First-principles data

Crystal  Space group  Case  Method  Theoretical band gap [eV]  experiment
Al₂GaInN₄  P-42m  +0.8% biaxial strain in the (110) plane  MN15  4.69  -
TaNbInC  P$\bar{3}$m1  -  r²SCAN  0.00  -
Zn$_3$S$_2$Se  Imm2  -  evGW0@PBEsol  3.12  -
NbPt2Cu  Pmmm  on the lattice of WPt2Cu  PBEsol  0.00  -
Zr$_3$N$_4$  C2/m  -  HSE06  1.75  Zr3N4 (phase not stated): band gap 2.2 eV (approximate value)
CaAgPtGe$_2$  I$\bar{4}$m2  -  HSE06  0.00  -
NaLaRuH$_6$  F$\bar{4}$3m  -  EV93  2.59  -
MgZn$_2$S$_3$  P$\bar{3}$m1  -  HSE06  1.64  -
NaKPdC$_2$  P3m1  -  HSE06  1.99  -
W$_2$AlC  P6$_3$/mmc  -1.5% (10$\bar{1}$0) biaxial strain  HSE06  0.00  -
InGaPBi  P3m1  -  HSE06  0.00  -
Be$_2$Zn$_3$SSe$_4$  R3m  at a pressure of 2 GPa  r²SCAN+rVV10  2.60  -